Calculated properties

GeN$_{2}$I$_{2}$ (C2/m)
functional: r2SCAN+rVV10
m*$_{e}$ (∥ layers): 0.27 m_e
electron DOS mass m$_{de}$: 0.81 m_e
effective DOS N$_{c}$ (T = 300 K): 1.8e+19 cm⁻³
ΔE to next CB: 0.33 eV
hole effective mass: 1.3 m_e
in-plane hole effective mass: 0.87 m_e

C$_{8}$H$_{10}$Cd$_{2}$N$_{4}$O$_{10}$S (P$\bar{1}$)
functional: r2SCAN+rVV10
m*$_{e}$ (∥ layers): 5.7 m_e
electron DOS mass m$_{de}$: 6.7 m_e
effective DOS N$_{c}$ (T = 300 K): 4.4e+20 cm⁻³
ΔE to next CB: 0.00 eV
hole effective mass: 19 m_e
in-plane hole effective mass: 13 m_e

C$_{5}$H$_{4}$CdN$_{2}$O$_{5}$ (P2$_{1}$/c)
functional: r2SCAN+rVV10
m*$_{e}$ (∥ layers): 2.8 m_e
electron DOS mass m$_{de}$: 4.6 m_e
effective DOS N$_{c}$ (T = 300 K): 2.5e+20 cm⁻³
ΔE to next CB: 0.00 eV
hole effective mass: 4.2 m_e
in-plane hole effective mass: 15 m_e

Sb$_{2}$TeS$_{5}$ (Cmcm)
functional: r2SCAN+rVV10
m*$_{e}$ (∥ layers): 0.093 m_e
electron DOS mass m$_{de}$: 0.74 m_e
effective DOS N$_{c}$ (T = 300 K): 1.6e+19 cm⁻³
ΔE to next CB: 0.15 eV
hole effective mass: 0.43 m_e
in-plane hole effective mass: 0.32 m_e

niahite (NH$_{4}$MnPO$_{4}$·H$_{2}$O)
functional: r2SCAN+U+rVV10
m*$_{e}$ (∥ layers): 0.48 m_e
electron DOS mass m$_{de}$: 0.47 m_e
effective DOS N$_{c}$ (T = 300 K): 8.2e+18 cm⁻³
E(next same-spin CB) − E(lowest CB): 1.27 eV
hole effective mass: 8.0 m_e
in-plane hole effective mass: 5.4 m_e

HoI$_{2}$Cl (C2/m)
functional: r2SCAN+rVV10
m*$_{e}$ (∥ layers): 1.2 m_e
electron DOS mass m$_{de}$: 2.7 m_e
effective DOS N$_{c}$ (T = 300 K): 1.1e+20 cm⁻³
ΔE to next CB: 0.05 eV
hole effective mass: 1.1 m_e
in-plane hole effective mass: 1.3 m_e

C$_{12}$H$_{8}$N$_{4}$O$_{14}$Pr$_{2}$ (C2/c)
functional: r2SCAN+rVV10
m*$_{e}$ (∥ layers): 9.0 m_e
electron DOS mass m$_{de}$: 7.3 m_e
effective DOS N$_{c}$ (T = 300 K): 4.9e+20 cm⁻³
ΔE to next CB: 0.00 eV
hole effective mass: 4.2 m_e
in-plane hole effective mass: 3.2 m_e

CaSnSiS4 (P21/m)
functional: r2SCAN+rVV10
m*$_{e}$ (∥ layers): 0.83 m_e
electron DOS mass m$_{de}$: 1.4 m_e
effective DOS N$_{c}$ (T = 300 K): 4.1e+19 cm⁻³
ΔE to next CB: 0.28 eV
hole effective mass: 0.71 m_e
in-plane hole effective mass: 0.72 m_e

PbSnBr$_{4}$ (C2/m)
functional: r2SCAN+rVV10
m*$_{e}$ (∥ layers): 0.33 m_e
electron DOS mass m$_{de}$: 0.49 m_e
effective DOS N$_{c}$ (T = 300 K): 8.6e+18 cm⁻³
ΔE to next CB: 0.78 eV
hole effective mass: 1.2 m_e
in-plane hole effective mass: 1.1 m_e

VO(SeO$_{3}$)·H$_{2}$O (P$\bar{1}$)
functional: r2SCAN+U+rVV10
m*$_{e}$ (∥ layers): 2.9 m_e
electron DOS mass m$_{de}$: 6.6 m_e
effective DOS N$_{c}$ (T = 300 K): 4.2e+20 cm⁻³
E(next same-spin CB) − E(lowest CB): 0.08 eV
hole effective mass: 46 m_e
in-plane hole effective mass: 32 m_e

SnSe$_{5}$ (C2/m)
functional: r2SCAN+rVV10
m*$_{e}$ (∥ layers): 0.27 m_e
electron DOS mass m$_{de}$: 0.51 m_e
effective DOS N$_{c}$ (T = 300 K): 9e+18 cm⁻³
ΔE to next CB: 1.25 eV
hole effective mass: 0.57 m_e
in-plane hole effective mass: 0.50 m_e

Th(C$_{2}$O$_{4}$)$_{2}$·2H$_{2}$O (C2/c)
functional: r2SCAN+rVV10
m*$_{e}$ (∥ layers): 8.9 m_e
electron DOS mass m$_{de}$: 13 m_e
effective DOS N$_{c}$ (T = 300 K): 1.2e+21 cm⁻³
ΔE to next CB: 0.00 eV
hole effective mass: 6.7 m_e
in-plane hole effective mass: 6.2 m_e

AlPS$_{4}$ (P2$_{1}$/c)
functional: r2SCAN+rVV10
m*$_{e}$ (∥ layers): 0.69 m_e
electron DOS mass m$_{de}$: 1.9 m_e
effective DOS N$_{c}$ (T = 300 K): 6.5e+19 cm⁻³
ΔE to next CB: 0.15 eV
hole effective mass: 1.6 m_e
in-plane hole effective mass: 1.1 m_e

Bi$_{2}$InS$_{4}$F (C2/m)
functional: r2SCAN
m*$_{e}$ (∥ layers): 0.84 m_e
electron DOS mass m$_{de}$: 1.2 m_e
effective DOS N$_{c}$ (T = 300 K): 3.3e+19 cm⁻³
ΔE to next CB: 0.66 eV
hole effective mass: 1.3 m_e
in-plane hole effective mass: 1.4 m_e

PbC$_{12}$N$_{4}$H$_{10}$Br$_{2}$ (P$\bar{1}$)
functional: r2SCAN+rVV10
m*$_{e}$ (∥ layers): 2.6 m_e
electron DOS mass m$_{de}$: 3.6 m_e
effective DOS N$_{c}$ (T = 300 K): 1.7e+20 cm⁻³
ΔE to next CB: 1.02 eV
hole effective mass: 3.0 m_e
in-plane hole effective mass: 2.9 m_e

InSI (Pmmn)
functional: r2SCAN+rVV10
m*$_{e}$ (∥ layers): 0.37 m_e
electron DOS mass m$_{de}$: 0.77 m_e
effective DOS N$_{c}$ (T = 300 K): 1.7e+19 cm⁻³
ΔE to next CB: 0.39 eV
hole effective mass: 0.57 m_e
in-plane hole effective mass: 0.45 m_e

MnFeCl$_{6}$ (C2/m)
functional: r2SCAN+U+rVV10
m*$_{e}$ (∥ layers): 1.8 m_e
electron DOS mass m$_{de}$: 3.2 m_e
effective DOS N$_{c}$ (T = 300 K): 1.4e+20 cm⁻³
E(next same-spin CB) − E(lowest CB): 1.18 eV
energy offset to the CBM of the other spin channel: 2.39 eV
hole effective mass: 1.5 m_e

V$_{3}$O$_{7}$(OH) (P2$_{1}$/m)
functional: r2SCAN+rVV10
m*$_{e}$ (∥ layers): 1.9 m_e
electron DOS mass m$_{de}$: 4.3 m_e
effective DOS N$_{c}$ (T = 300 K): 2.2e+20 cm⁻³
ΔE to next CB: 0.09 eV
hole effective mass: 4.4 m_e
in-plane hole effective mass: 4.4 m_e

PdSnS$_{4}$ (P2/m)
functional: r2SCAN+rVV10
m*$_{e}$ (∥ layers): 0.52 m_e
electron DOS mass m$_{de}$: 1.6 m_e
effective DOS N$_{c}$ (T = 300 K): 5.1e+19 cm⁻³
ΔE to next CB: 0.41 eV
hole effective mass: 0.77 m_e
in-plane hole effective mass: 2.2 m_e

Ag2CO2Br2 (C2/m)
functional: r2SCAN+rVV10
m*$_{e}$ (∥ layers): 0.44 m_e
electron DOS mass m$_{de}$: 0.49 m_e
effective DOS N$_{c}$ (T = 300 K): 8.7e+18 cm⁻³
ΔE to next CB: 1.80 eV
hole effective mass: 2.7 m_e
in-plane hole effective mass: 1.9 m_e

C14H6Ag2N2NiO10 (P-1)
functional: r2SCAN+rVV10
m*$_{e}$ (∥ layers): 5.7 m_e
electron DOS mass m$_{de}$: 3.6 m_e
effective DOS N$_{c}$ (T = 300 K): 1.7e+20 cm⁻³
E(next same-spin CB) − E(lowest CB): 0.07 eV
hole effective mass: 4.1 m_e
in-plane hole effective mass: 3.0 m_e

Pa$_{2}$Br$_{5}$ (P2$_{1}$/m)
functional: r2SCAN+rVV10
m*$_{e}$ (∥ layers): 13 m_e
electron DOS mass m$_{de}$: 14 m_e
effective DOS N$_{c}$ (T = 300 K): 1.3e+21 cm⁻³
E(next same-spin CB) − E(lowest CB): 0.00 eV
hole effective mass: 7.5 m_e
in-plane hole effective mass: 5.8 m_e

Mn(PF$_{6}$)$_{2}$ (P$\bar{1}$)
functional: r2SCAN+U+rVV10
m*$_{e}$ (∥ layers): 16 m_e
electron DOS mass m$_{de}$: 17 m_e
effective DOS N$_{c}$ (T = 300 K): 1.8e+21 cm⁻³
E(next same-spin CB) − E(lowest CB): 0.01 eV
m*$_{DOS}$,h: 35 m_e
N$_{v}$ at 300 K: 5.2e+21 cm⁻³

UTeBr (Pmmn)
functional: r2SCAN+rVV10
m*$_{e}$ (∥ layers): 1.2 m_e
electron DOS mass m$_{de}$: 2.7 m_e
effective DOS N$_{c}$ (T = 300 K): 1.1e+20 cm⁻³
E(next same-spin CB) − E(lowest CB): 0.00 eV
hole effective mass: 5.1 m_e
in-plane hole effective mass: 3.4 m_e

NaAt·2H$_{2}$O (P$\bar{1}$)
functional: r2SCAN+rVV10
m*$_{e}$ (∥ layers): 0.34 m_e
electron DOS mass m$_{de}$: 0.33 m_e
effective DOS N$_{c}$ (T = 300 K): 4.8e+18 cm⁻³
ΔE to next CB: 2.10 eV
hole effective mass: 3.9 m_e
in-plane hole effective mass: 5.3 m_e

CuZn(OH)$_{3}$Cl (P2$_{1}$/m)
functional: r2SCAN+rVV10
m*$_{e}$ (∥ layers): 7.3 m_e
electron DOS mass m$_{de}$: 8.3 m_e
effective DOS N$_{c}$ (T = 300 K): 6e+20 cm⁻³
E(next same-spin CB) − E(lowest CB): 0.23 eV
hole effective mass: 4.2 m_e
in-plane hole effective mass: 3.0 m_e

high-temperature GeSe$_{2}$
functional: r2SCAN+rVV10
m*$_{e}$ (∥ layers): 0.65 m_e
electron DOS mass m$_{de}$: 1.2 m_e
effective DOS N$_{c}$ (T = 300 K): 3.4e+19 cm⁻³
ΔE to next CB: 0.00 eV
hole effective mass: 1.7 m_e
in-plane hole effective mass: 1.2 m_e

InOCl (Pmmn)
functional: r2SCAN+rVV10
m*$_{e}$ (∥ layers): 0.32 m_e
electron DOS mass m$_{de}$: 0.35 m_e
effective DOS N$_{c}$ (T = 300 K): 5.1e+18 cm⁻³
ΔE to next CB: 2.57 eV
hole effective mass: 1.7 m_e
in-plane hole effective mass: 1.2 m_e

LiFe$_{3}$Cl$_{8}$ (C2/m)
functional: r2SCAN+U+rVV10
m*$_{e}$ (∥ layers): 11 m_e
electron DOS mass m$_{de}$: 18 m_e
effective DOS N$_{c}$ (T = 300 K): 1.9e+21 cm⁻³
E(next same-spin CB) − E(lowest CB): 0.00 eV
hole effective mass: 6.0 m_e
in-plane hole effective mass: 4.0 m_e

FeSb$_{2}$Se$_{4}$ (C2/m)
functional: r2SCAN+rVV10
m*$_{e}$ (∥ layers): 1.5 m_e
electron DOS mass m$_{de}$: 4.1 m_e
effective DOS N$_{c}$ (T = 300 K): 2.1e+20 cm⁻³
E(next same-spin CB) − E(lowest CB): 0.01 eV
hole effective mass: 3.8 m_e
in-plane hole effective mass: 3.8 m_e

LuSe2Br2 (P-1)
functional: r2SCAN+rVV10
m*$_{e}$ (∥ layers): 5.8 m_e
electron DOS mass m$_{de}$: 6.8 m_e
effective DOS N$_{c}$ (T = 300 K): 4.5e+20 cm⁻³
ΔE to next CB: 1.18 eV
hole effective mass: 4.5 m_e
in-plane hole effective mass: 5.5 m_e

C$_{11}$H$_{16}$Ag$_{4}$I$_{4}$N$_{4}$ (P2/c)
functional: r2SCAN+rVV10
m*$_{e}$ (∥ layers): 0.96 m_e
electron DOS mass m$_{de}$: 1.2 m_e
effective DOS N$_{c}$ (T = 300 K): 3.3e+19 cm⁻³
ΔE to next CB: 0.00 eV
hole effective mass: 1.7 m_e
in-plane hole effective mass: 1.2 m_e